First-principles data

SiC (silicon carbide) [P3m1], under uniaxial strain of +3% in the [11-20] direction, other dimensions fixed | PET-OMAD-S (machine-learned potential) | total energy per atom referenced to zero strain: 13.19 meV/atom | uniaxial stress (tension positive): 13.27 GPa
Au9NiPt2 [C2/m], under biaxial strain of +1.5% in the (001) plane | GGA-PBEsol (remark: without LO-TO splitting) | highest Γ-point phonon frequency: 191 cm-1
Li4SrP2 [R-3m] | r²SCANh | calculated Eg (direct): 2.750 eV
AcBLi2Se4 [I-42m] | GGA-PBEsol (remark: doubtful) | εs: 11.9
As2BiIn4N [R3m] | PET-OMAD-S (machine-learned potential) (remark: without LO-TO splitting) | highest Γ-point phonon frequency: 493 cm-1
NaTlSe2S [Cm] | SG4 (remark: doubtful) | harmonic mean of the directional hole effective masses: 0.445 m_0
Au4CuAl [Cmmm] | GGA-PBEsol | incompressibility: 163 GPa
AlHgIrTi [F-43m] | rVV10 | formation enthalpy: -0.27 eV/atom
Au2BaSeSiTe3 [P1] | GGA-PBEsol | θD from the mean sound velocity: 130.8 K
C3N3Ti5W [P4mm] | r²SCAN+SOC | formation enthalpy: -1.29 eV/atom
Cu2SiS3 [Imm2], on the lattice of Cu2GeS3 | PET-OMat-S (machine-learned potential) | softest optical mode frequency at q = 0 (negative if unstable): 74.64 cm-1
Hf3In2Ti3 [C222] | vdW-DF3-opt1 | formation enthalpy: -0.13 eV/atom
Pb3S2Se3Sn2 [R3m] | r²SCAN (remark: doubtful) | softest optical mode frequency at q = 0 (negative if unstable): -35.82 cm-1
LiNa2S4Ta [P-42m], under uniaxial strain of -1% in the [100] direction | HSE06 | calculated band gap: 4.18 eV
GeO8Ti3 [P-4m2] | HISS+SOC | calculated band gap: 4.39 eV
B6In2N5P3 [P3m1] | PET-OMat-S (machine-learned potential) | softest optical mode frequency at q = 0 (negative if unstable): 44.48 cm-1